tetragonal rubidium osmium bromide (Rb$_2$OsBr$_6$) [I4/mmm] by r2SCAN+rVV10 -> abs(m$_{spin}$) on Os (SOC) 1.10 μ_B
monoclinic cerium thorium protactinium phosphide (Ce$_2$Th$_3$PaP$_6$) [C2/m] by r2SCAN -> abs(m$_{spin}$) on Ce (SOC) 0.84 μ_B